Simulation summary

(110) Ti5WMn4 surface (P4/mmm), 8.4 Å slab / DFT (PBEsol) / E_surf: 2.66 J m⁻²
(001) dicalcium silicate surface (C2/c), 14.9 Å slab / WC / IP: 6.48 eV
(100) perovskite SrIrO3 surface (Pnma), 11.2 Å slab / DFT-LDA (remark: doubtful: it includes the strain energy of another functional's geometry) / E_surf: 1.67 J m⁻²
MnCo4Pd (P2/m), point defect Pt_Pd, 1/6 substitution / DFT (PBEsol) / substitution energy: -0.46 eV
InGaPAs (R3m), neutral P vacancy (site 2 of 4), 48-atom cell, from the pure elements / DFT (PBEsol) / E_form: 2.25 eV
BaPdS2 (Cmcm) / GW (G0W0@r2SCAN) / calculated electronic band gap: 1.02 eV
Nb4GaC2P (P-6m2) / rev-vdW-DF2 / near-Fermi-level density of states (DOS, window half-width ≈ 0.4 eV): 0.385 states/eV per atom
(001) Pu2Pt surface (Pnma), 4.6 Å slab / DFT (PBEsol) / E_surf: 1.09 J m⁻²